Calculated properties

When a (100) film of SrTiN2 (about 10 Å thick, with Zr for the outermost Ti) is calculated with r2SCAN, the electron affinity χ is 1.51 eV.
We ran PBEsol on a (110) slab of potassium sodium phosphide KNa₂P (~8 Å thick, indexed on the ordered crystal's axes, outermost Na replaced by Li) and found that its electron affinity χ is 2.93 eV.
We ran HSE12s on a (110)-oriented cubic magnesium silver phosphide MgAgP surface in F4̄3m (4.3 Å slab) and found that its electron affinity χ is 3.36 eV.
When a (100)-oriented tetragonal AtBaH surface in P4/nmm (14.2 Å slab) is calculated with HSEsol, the electron affinity χ is 1.49 eV.
We ran HSE06 on the (010) surface of AlNbO4 in C2/c (15.1 Å film) and found that its electron affinity χ is 3.75 eV.
We ran HSE06 on a (100)-oriented tetragonal strontium cobalt technetium oxide Sr₂CoTcO₆ surface in I4/m (5.5 Å slab) (remark: not the ground state) and found that its electron affinity χ is 3.54 eV.
When a neutral Se vacancy defect (Vac_{Se}) (site 2 of 3) in a sheet of ordered W₀.₅Mo₀.₅S₀.₅Se₁.₅ (supercell size: 36 atoms) is calculated with r2SCAN-L (remark: doubtful), the electron affinity χ is 4.46 eV.
We ran PBEsol on the (010) surface of Zn4SSe3 in Cm (5.9 Å film) and found that its electron affinity χ is 3.73 eV.
When a (010)-oriented monoclinic mercury indium lead chloride HgIn₂PbCl₄ surface in C2/m (8.7 Å slab) is calculated with PBEsol, the electron affinity χ is 3.41 eV.
We ran HSE12 on the (110) surface of CdSnO2 in P21/m (8.3 Å film) and found that its electron affinity χ is 3.06 eV.
When the (110) surface of LaNiBi in F-43m (9.4 Å film) is calculated with r2SCAN, the electron affinity χ is 2.87 eV.
We ran HSE06+D3(BJ) on a sheet of In3GaSe3S in Pm (1 layer) (remark: doubtful) and found that its electron affinity χ is 3.95 eV.
When the (001) surface of Ag2SeO4 in Fddd (6.3 Å film) is calculated with r2SCAN+D3(BJ), the electron affinity χ is 5.30 eV.
We ran LDA on neutral antisite Zr on the Ti sublattice (Zr_{Ti}) in a sheet of ordered Zr₀.₂₅Ti₀.₇₅Se₂ (supercell size: 36 atoms) (remark: doubtful: the k-points may have missed a band edge, or a crossing of bands) and found that its electron affinity χ is 5.46 eV.
When a (110)-oriented tetragonal ordered Cd₀.₅Zn₀.₅S surface in I4̄2d (7.9 Å slab) is calculated with LDA, the electron affinity χ is 4.40 eV.
We ran EV93 on a (100) slab of B₂Ba₂CdO₆ (around 8 angstroms thick, outermost barium swapped out for strontium) and found that its electron affinity χ is 1.69 eV.
We ran optB86b-vdW on a 2D sheet of monoclinic CaCl₂O₂Pb₂ in C2/m (2 layers thick) and found that its electron affinity χ is 3.42 eV.
We ran HSE06 on a (001)-oriented tetragonal gold indium telluride AuInTe₂ surface in I4̄2m (20.7 Å slab) (remark: doubtful: the cell may not be fully relaxed) and found that its electron affinity χ is 4.04 eV.
When a (010)-oriented monoclinic hafnium manganese oxide HfMnO₄ surface in P2/c (5.1 Å slab) is calculated with r2SCAN (remark: not the ground state), the electron affinity χ is 5.93 eV.
We ran HSE06 on the (11-20) surface of K6AsBi in P-6m2 (11.9 Å film) and found that its electron affinity χ is 2.18 eV.
We ran LDA on a (010)-oriented orthorhombic indium gallium antimonide In₂GaSb₃ surface in Imm2 (13.5 Å slab) and found that its electron affinity χ is 4.23 eV.
We ran LDA on the (10-10) surface of NaN3 in R-3m (8.4 Å film) and found that its electron affinity χ is 2.37 eV.
When a 2D sheet of monoclinic tellurium disulfide in C2 (2 layers thick) is calculated with r2SCAN+D3(BJ), the electron affinity χ is 3.88 eV.
In the lab, PbSe (Fm-3m) shows an electron affinity of 4.2 eV. We ran r2SCAN on a (112̄0)-oriented hexagonal lead(II) selenide surface in P6₃/mmc (4.2 Å slab) and found that its electron affinity χ is 3.48 eV.
We ran vdW-DF3-opt2 on a (100)-oriented monoclinic S₅TeZn₆ surface in C2 (11.6 Å slab) and found that its electron affinity χ is 4.12 eV.
When a (010)-oriented monoclinic AsCdSbSn surface in Cc (4.5 Å slab) is calculated with PBEsol, the electron affinity χ is 4.19 eV.
We ran HSE06 on a (110)-oriented tetragonal ordered AgCl₀.₅Br₀.₅ surface in I4̄2d (6.4 Å slab) and found that its electron affinity χ is 4.14 eV.
We ran HSE06 on a (010)-oriented monoclinic Cd₃O₂S surface in Cc (11.3 Å slab) and found that its electron affinity χ is 4.93 eV.
We ran HSE06 on a (010)-oriented orthorhombic calcium lead sulfide CaPb₄S₅ surface in Immm (8.8 Å slab) and found that its electron affinity χ is 2.96 eV.
When a (001)-oriented tetragonal magnesium zinc oxide Mg₂ZnO₃ surface in P4/nmm (12.7 Å slab) is calculated with PBEsol+D3(BJ), the electron affinity χ is 3.00 eV.
When the (100) surface of Ga6PAs5 in C2 (11.9 Å film) is calculated with r2SCAN+SOC, the electron affinity χ is 3.98 eV.
In the lab, ZnTe (cubic, F-43m) shows an electron affinity of 3.53 eV (298 K). When a (110)-oriented cubic zinc telluride surface (12.8 Å slab) is calculated with r2SCAN, the electron affinity χ is 3.27 eV.